First-principles data

Formula & Space group & Theory & Sommerfeld coefficient [mJ/(mol K²)] \\
\hline
YCo2B2C & I4/mmm & PBEsol with the coupling to phonons & 9.91 \\